DFT results

MoO2(C2H5)I adsorbed on Mo(110) was studied in RPBE//rev-vdW-DF2 (remark: the same calculation in rev-vdW-DF2 missed its lab check), where its formation energy (against Mo(s), CH4(g), HI(g), H2O(g) and H2(g)) equals -1.40 eV. Within a collision-limit estimate on ωB97M-V//PBE0-D3(BJ), the gas-phase reaction InBr3(thf) → InBr3 + THF (thf: tetrahydrofuran) (remark: not checked against measurements) is found to have a log10 of an upper bound on the high-pressure rate constant in s⁻¹ (200 °C) of 6.5, a log10 of an upper bound on the high-pressure rate constant in s⁻¹ (300 °C) of 8.6 and a log10 of an upper bound on the high-pressure rate constant in s⁻¹ (400 °C) of 10.0. The reaction Ge2H6(g) → GeH3* + GeH3* (dissociative adsorption; the two halves go to facing atoms of two dimer rows) at whichever two nearby dimer atoms give the lowest path (bare Ge and bare Ge) on 2×1-reconstructed clean Ge(001) surface at −1.5% biaxial in-plane strain (2.48 nm² cell) was studied in r2SCAN+rVV10, where its length of the new Ge-Ge bond in the product (shorter of two) equals 2.42 Å and its length of the new Ge-Ge bond in the product (longer of two) equals 2.43 Å. Within rev-vdW-DF2, SiI₃ adsorbed on the (110) facet of Mo₅Si₃ with Si as the terminating layer (remark: some starts fell apart, so it may be short-lived) is found to have a net Bader charge on the adsorbate of -0.31 e, a work function change on adsorption (one adsorbate per 1.01 nm²) of 0.07 eV and a highest harmonic wavenumber of the adsorbate of 347 cm-1. Within r2SCAN meta-GGA, oxygen vacancy (V_O) close to the interface between amorphous SiO₂ and amorphous InGaZnO₄ (5.6 Å into the amorphous SiO2 from interface 2, at a site bonded to 2 Si, Fermi level at the VBM of amorphous InGaZnO4, against O2 molecules) (remark: one site in one model; not converged with the cell's size; not checked against measurements) is found to have a formation energy (charge +2) of 2.23 eV. the gas-phase dissociative ionization e⁻ + GeCl4(py) → GeCl3(py)⁺ + Cl + 2 e⁻ (py: pyridine) was studied in ωB97M-V//ωB97X-D3(BJ) (remark: not checked against measurements), where its thermochemical threshold energy at 0 K equals 9.12 eV. the surface reaction RhCl₂_ads → RhCl_ads + Cl_ads on Rh(111) with 15.9 × 10¹⁴ cm⁻² of preadsorbed Si (1.01 nm² cell) was studied in harmonic transition-state theory on r2SCAN+rVV10//rev-vdW-DF2 (remark: the same calculation in rev-vdW-DF2 missed its lab check on clean surfaces' barriers; a bond is so stretched that an adsorbate may be little more than its pieces; the slab's lower magnetic state isn't used), where its log10 of the forward rate constant in s⁻¹ (200 °C) equals 7.8, its log10 of the forward rate constant in s⁻¹ (300 °C) equals 8.7 and its log10 of the forward rate constant in s⁻¹ (400 °C) equals 9.3. Within r2SCAN meta-GGA, wurtzite Al0.83Sc0.17N with Gd on 16.7% of the cation sites (stress-free, one quasi-random Al32Sc8Gd8N48 cell) (remark: the same calculation in r2SCAN+rVV10 missed its lab check) is found to have an electromechanical coupling kt² of 12.9 %.